compound & symmetry & system & functional & remark & result \\
\hline
tetragonal WSi2 (tungsten silicide) & I4/mmm, No. 139 & freestanding 0.91 nm thick membrane with (110) surface orientation, made, thickness of 4 atomic planes & RPBE on rescaled r2SCAN geometries & - & density of states at the Fermi level 0.508 states/(eV atom) \\
hexagonal TaN (tantalum nitride) & P-6m2, No. 187 & isolated [10-10] nanowire with a diameter of 0.46 nm, made, wire stoichiometry Ta4N4, 8 atoms in the 1D unit cell & PBEsol on rescaled r2SCAN geometries & partly reconstructed from the ideal cut & density of states at the Fermi level (broadened, with the Fermi level inside its gap) 0.000 states/(eV atom) \\
cubic NiSi2 (nickel silicide) & Fm-3m, No. 225 & randomly distributed substitutional P on Si sites, 2.9 defects per 100 lattice sites, i.e. 4% of the Si sublattice & PBEsol & - & density of states at the Fermi level 0.31 states/(eV atom) \\
Ir & Fm-3m & free-standing 1.09 nm thick (110) film, 8 atomic layers, with 9.5 N atoms/nm² adsorbed in an ordered layer on the top face & r2SCAN & the adsorbed layer is unstable against desorbing as molecules & density of states at the Fermi level (per atom of the conductor) 1.11 states/(eV atom) \\
cubic Cu & Fm-3m, No. 225 & freestanding 1.86 nm thick membrane with (111) surface orientation, made, thickness: 9 atomic layers, adsorbate: H (ordered, top side only), coverage: 9 atoms/nm² & RPBE on rescaled r2SCAN geometries & - & density of states at the Fermi level (per atom of the conductor) 0.317 states/(eV atom) \\
orthorhombic TiSi2 (titanium silicide) & Fddd, No. 70 & isolated [100] nanowire with a diameter of 0.75 nm, made, crystal axes a, b, c in increasing length, each repeating unit containing 15 atoms as Ti5Si10 & PBEsol on rescaled r2SCAN geometries & partly reconstructed from the ideal cut & density of states at the Fermi level 0.423 states/(eV atom) \\
cubic Ag & Fm-3m, No. 225 & isolated [100] nanowire with a diameter of 0.87 nm, made, 14-atom repeat unit & PBEsol + non-self-consistent spin-orbit coupling on rescaled r2SCAN geometries & - & density of states at the Fermi level 0.454 states/(eV atom) \\
cubic RhAl intermetallic & Pm-3m, No. 221 & freestanding 1.05 nm thick membrane with (110) surface orientation, made, thickness: 5 atomic layers, adsorbate: F (ordered, top side only), coverage: 8 atoms/nm² & PBEsol on rescaled r2SCAN geometries & - & density of states at the Fermi level (per atom of the conductor) 0.350 states/(eV atom) \\
amorphous Al3Lu & - & melt-quenched & LDA on PBEsol geometries & a learned potential made the glass & density of states at the Fermi level 0.48 states/(eV atom); energy above the Pm-3m crystal 0.210 eV/atom \\
tetragonal MoSi2 (molybdenum silicide) & I4/mmm, No. 139 & isolated [100] nanowire with a diameter of 1.26 nm, made, wire stoichiometry Mo10Si20, 30 atoms in the 1D unit cell & r2SCAN & - & density of states at the Fermi level 0.334 states/(eV atom) \\
RhSi & P213 & randomly placed Si vacancies, 6.2 per 100 lattice sites, or 12% of the Si sites & LDA on PBEsol geometries & - & density of states at the Fermi level 0.51 states/(eV atom) \\
Mo2N & I41/amd & randomly placed Mo vacancies, 3.1 per 100 lattice sites, or 5% of the Mo sites & PBEsol & the perfect host distorts too; even the perfect host changes shape in PBEsol, so it may not keep this structure & density of states at the Fermi level 0.54 states/(eV atom) \\
cubic Mo & Im-3m, No. 229 & freestanding 1.78 nm thick membrane with (110) surface orientation, made, thickness: 8 atomic layers, adsorbate: H (ordered, top side only), coverage: 7.1 atoms/nm² & r2SCAN & - & density of states at the Fermi level (per atom of the conductor) 0.731 states/(eV atom) \\
tetragonal NbAs (niobium arsenide) & I4_1md, No. 109 & isolated [110] nanowire with a diameter of 0.43 nm, made, wire stoichiometry Nb2As2, 4 atoms in the 1D unit cell & PBEsol on rescaled r2SCAN geometries & - & density of states at the Fermi level 0.568 states/(eV atom) \\
cubic PtAl intermetallic & P2_13, No. 198 & randomly distributed Al vacancies, 6.2 defects per 100 lattice sites, i.e. 12% of the Al sublattice & LDA on PBEsol geometries & - & density of states at the Fermi level 0.36 states/(eV atom) \\
cubic Rh & Fm-3m, No. 225 & C atoms dispersed at random in the lattice interstices, 2.9 defects per 100 lattice sites & r2SCAN on PBEsol geometries & - & density of states at the Fermi level 1.2 states/(eV atom) \\